Simulation summary

At the r2SCAN + T-matrix and Boltzmann transport level, oxygen vacancies in rhombohedral ZnInGaO4 (space group No. 160) (ordered model, O site with 1 Zn and 3 In neighbors, q = +2, defect density 1e20 cm⁻³, without phonon-carrier scattering) (remark: this method missed its lab check on dopants that give free carriers; the defect's scattering is probably a little low; the real, disordered material conducts heat much less well; a lower structure may have been missed; this charge state may not be the stable one) shows a c-axis lattice thermal conductivity κL at room temperature of 14.7 W/m·K.
At the r2SCAN + T-matrix and Boltzmann transport level, nitrogen vacancies in InN (defects of charge +1, no scattering by free electrons or holes, mean over crystal directions) (remark: this method missed its lab check on dopants that give free carriers; the defect's scattering is probably a little low; a lower structure may have been missed; this charge state may not be the stable one) shows a lattice thermal conductivity κL (300 K, 1e17 defects/cm³) of 117 W/m·K, a lattice thermal conductivity at room temperature for a defect concentration of 1 × 10¹⁸ cm⁻³ of 112 W/m·K, a phonon contribution to the thermal conductivity at room temperature with 1 × 10¹⁹ defects per cm³ of 86.1 W/m·K, a κ_latt(300 K) at a defect concentration of 1×10²⁰ cm⁻³ of 40.2 W/m·K and a lattice thermal conductivity at room temperature for a defect concentration of 1 × 10²¹ cm⁻³ of 13.8 W/m·K.
At the HSE06 (partly with r2SCAN force constants) + T-matrix and Boltzmann transport level, a substitutional sulfur dopant (S_Si) in Si (neutral charge state) (remark: the same calculation in r2SCAN missed its lab check; rough, as its electronic state depends on the k-points; the force constants are rough) shows a lattice thermal conductivity κL (300 K, 1e17 defects/cm³) of 173 W/m·K, a lattice thermal conductivity at room temperature for a defect concentration of 1 × 10¹⁸ cm⁻³ of 165 W/m·K, a phonon contribution to the thermal conductivity at room temperature with 1 × 10¹⁹ defects per cm³ of 127 W/m·K and a κ_latt(300 K) at a defect concentration of 1×10²⁰ cm⁻³ of 60.9 W/m·K.
At the r2SCAN + T-matrix and Boltzmann transport level, aluminum-site zirconium (Zr_Al) in corundum (Al2O3) (zero charge, 1 unpaired e⁻, directional avg.) (remark: this method missed its lab check; leaves out scattering by the defect's spin or reorientation) shows a lattice thermal conductivity κL (300 K, 1e17 defects/cm³) of 39.5 W/m·K, a lattice thermal conductivity at room temperature for a defect concentration of 1 × 10¹⁸ cm⁻³ of 39.2 W/m·K, a phonon contribution to the thermal conductivity at room temperature with 1 × 10¹⁹ defects per cm³ of 37.0 W/m·K, a κ_latt(300 K) at a defect concentration of 1×10²⁰ cm⁻³ of 27.2 W/m·K and a lattice thermal conductivity at room temperature for a defect concentration of 1 × 10²¹ cm⁻³ of 12.6 W/m·K.
According to r2SCAN + T-matrix and Boltzmann transport, W on Al's site in wurtzite AlN (space group P63mc) (charge +2, 1 unpaired electron, no free-carrier scattering, averaged over directions) (remark: this method missed its lab check on dopants that give free carriers; the defect's scattering is probably a little low; leaves out scattering by the defect's spin or reorientation; the force constants are rough) has a lattice thermal conductivity κL (300 K, 1e17 defects/cm³) of 340 W/m·K, a lattice thermal conductivity at room temperature for a defect concentration of 1 × 10¹⁸ cm⁻³ of 315 W/m·K, a phonon contribution to the thermal conductivity at room temperature with 1 × 10¹⁹ defects per cm³ of 227 W/m·K and a κ_latt(300 K) at a defect concentration of 1×10²⁰ cm⁻³ of 91.0 W/m·K.
According to HSE06 (partly with r2SCAN force constants) + T-matrix and Boltzmann transport, S on O's site in α-Ga2O3 (space group R-3c) (neutral, 1e20 defects/cm³) (remark: the same calculation in r2SCAN missed its lab check) has a κL (⊥ c, 300 K) of 12.7 W/m·K and a c-axis lattice thermal conductivity κL at room temperature of 14.1 W/m·K.
According to PBEsol (partly with r2SCAN force constants) + T-matrix and Boltzmann transport, zinc-site rhodium (Rh_Zn) in ZnO (neutral defect with 3 unpaired electrons, directionally averaged) (remark: the same calculation in r2SCAN missed its lab check; leaves out scattering by the defect's spin or reorientation) has a lattice thermal conductivity κL (300 K, 1e17 defects/cm³) of 46.3 W/m·K, a lattice thermal conductivity at room temperature for a defect concentration of 1 × 10¹⁸ cm⁻³ of 45.5 W/m·K, a phonon contribution to the thermal conductivity at room temperature with 1 × 10¹⁹ defects per cm³ of 41.1 W/m·K, a κ_latt(300 K) at a defect concentration of 1×10²⁰ cm⁻³ of 28.5 W/m·K and a lattice thermal conductivity at room temperature for a defect concentration of 1 × 10²¹ cm⁻³ of 12.0 W/m·K.
According to HSE06 (partly with r2SCAN force constants) + T-matrix and Boltzmann transport, silicon-site nickel (Ni_Si) in 4H-SiC (4H polytype, hexagonal silicon site, q = -2, 2 unpaired spins, without phonon-carrier scattering, defect density 1e20 cm⁻³) (remark: the same calculation in r2SCAN missed its lab check on dopants that give free carriers; the defect's scattering is probably a little low; leaves out scattering by the defect's spin or reorientation; from a small supercell, whose images affect the defect strongly) has a κL (⊥ c, 300 K) of 189 W/m·K and a c-axis lattice thermal conductivity κL at room temperature of 163 W/m·K.
At the PBEsol (partly with r2SCAN force constants) + T-matrix and Boltzmann transport level, a boron interstitial defect (B_i) in argutite (GeO2) (charge state +3, free-carrier scattering neglected, defect concentration 1 × 10²⁰ cm⁻³) (remark: the same calculation in r2SCAN missed its lab check on dopants that give free carriers; the defect's scattering is probably a little low) shows a κL (⊥ c, 300 K) of 27.4 W/m·K and a c-axis lattice thermal conductivity κL at room temperature of 43.0 W/m·K.
At the r2SCAN + T-matrix and Boltzmann transport level, indium-site cadmium (Cd_In) in InAs (charge state -1, free-carrier scattering neglected, defect concentration 1 × 10²⁰ cm⁻³) (remark: this method missed its lab check on dopants that give free carriers; the defect's scattering is probably a little low; the host's gap nearly or wholly closes in this functional) shows a lattice thermal conductivity at room temperature with a boundary scattering length of 20 nm of 3.05 W/m·K, a lattice thermal conductivity at room temperature with a boundary scattering length of 100 nm of 6.52 W/m·K and a lattice thermal conductivity at room temperature with a boundary scattering length of 1000 nm of 13.1 W/m·K.
According to HSE06 (partly with r2SCAN force constants) + T-matrix and Boltzmann transport, an arsenic interstitial defect (As_i) in GaN (defects of charge +3, no scattering by free electrons or holes, mean over crystal directions) (remark: the same calculation in r2SCAN missed its lab check on dopants that give free carriers; the defect's scattering is probably a little low) has a lattice thermal conductivity κL (300 K, 1e17 defects/cm³) of 238 W/m·K, a lattice thermal conductivity at room temperature for a defect concentration of 1 × 10¹⁸ cm⁻³ of 229 W/m·K, a phonon contribution to the thermal conductivity at room temperature with 1 × 10¹⁹ defects per cm³ of 178 W/m·K and a κ_latt(300 K) at a defect concentration of 1×10²⁰ cm⁻³ of 84.9 W/m·K.
According to HSE06 (partly with r2SCAN force constants) + T-matrix and Boltzmann transport, indium-site lead (Pb_In) in bixbyite In2O3 (space group No. 206) (C2 site of the In sublattice, net charge +1, ignoring scattering by free electrons and holes) (remark: the same calculation in r2SCAN missed its lab check on dopants that give free carriers; the defect's scattering is probably a little low) has a lattice thermal conductivity κL (300 K, 1e17 defects/cm³) of 12.8 W/m·K, a lattice thermal conductivity at room temperature for a defect concentration of 1 × 10¹⁸ cm⁻³ of 12.7 W/m·K, a phonon contribution to the thermal conductivity at room temperature with 1 × 10¹⁹ defects per cm³ of 12.6 W/m·K, a κ_latt(300 K) at a defect concentration of 1×10²⁰ cm⁻³ of 11.8 W/m·K and a lattice thermal conductivity at room temperature for a defect concentration of 1 × 10²¹ cm⁻³ of 8.74 W/m·K.